Formula, Space group, System, Functional, Static dielectric constant
chalcopyrite MgSiAs2, I-42d, applied [001]–[100] shear of +5.4%, r2SCAN, 11.0